When iron replacing iridium (next to 6 Al, 4 Ir, 2 Ru and 2 Ti) in Al4Ir3Ru3Ti2 (Imm2) (on 1 of 6 sublattice sites) is calculated with r²SCAN+rVV10, the N(E) within ~0.4 eV of EF is 0.347 states/eV per atom.

When a neutral cobalt-on-ruthenium antisite defect (site 2 of 3) in CoRu5Sc6 (Immm) (24 atoms per supercell) is calculated with HSE06 hybrid DFT, the N(E) within ~0.4 eV of EF is 0.476 states/eV per atom.

When the neutral copper interstitial in AgFrF5 (C2/m) (28 atoms per supercell) is calculated with r2SCAN meta-GGA, the N(E) within ~0.4 eV of EF is 0.248 states/eV per atom.

When tin replacing tellurium (site 1 of 3) in 1T'-tantalum ditelluride (x_Sn = 5.56%) is calculated with v2-sregTM, the N(E) within ~0.4 eV of EF is 0.468 states/eV per atom.

We ran r²SCAN+D3(BJ)-ATM on a 2D sheet of Cu2Sb2S5 and found that its N(E) within ~0.4 eV of EF is 0.534 states/eV per atom.

When aluminum replacing silicon in Ag2LaSi2 (I4/mmm) (on 1 of 10 sublattice sites) is calculated with HISS, the N(E) within ~0.4 eV of EF is 0.226 states/eV per atom.

When a neutral silver monovacancy (site 5 of 5) in Sn3GaAg12 (P4/mmm) (32 atoms per supercell) is calculated with DFT (PBEsol), the N(E) within ~0.4 eV of EF is 0.318 states/eV per atom.

When Rh substituting for Ru in RuSn2 (I4/mcm) (1 in 8) is calculated with HSE06 hybrid DFT, the N(E) within ~0.4 eV of EF is 0.419 states/eV per atom.

When copper replacing vanadium (6-fold site) in V3B2 (P4/mbm) (x_Cu = 8.33%) is calculated with HSE06 hybrid DFT, the N(E) within ~0.4 eV of EF is 0.296 states/eV per atom.

We ran DFT (PBEsol) on Si6CGe5 (Pm) and found that its N(E) within ~0.4 eV of EF is 0.099 states/eV per atom.

When Si substituting for Sb in Ba2NiSbO6 (Fm-3m) (1 in 4) is calculated with BLYP, the N(E) within ~0.4 eV of EF is 0.617 states/eV per atom.

We ran vdW-DF2 on AlY3O (R-3m) and found that its N(E) within ~0.4 eV of EF is 0.668 states/eV per atom.